Computed values

crystal & system & functional & bond distance of the new Si-O bond in the product state [Å] & bond distance of the new H-O bond in the product state [Å] \\
\hline
SiO$_{2}$(101) surface (α-cristobalite) bearing 4.9 OH/nm² as single silanols & reaction O-SiH3* + O3 → O-SiH2(OOOH)* (oxidant's insertion; following O-H* + SiH3(NiPr2) → O-SiH3* + HNiPr2; the grafted Si is bonded to one O of the surface), 1.63 nm² cell & r2SCAN+rVV10 & 1.67 & 0.98 \\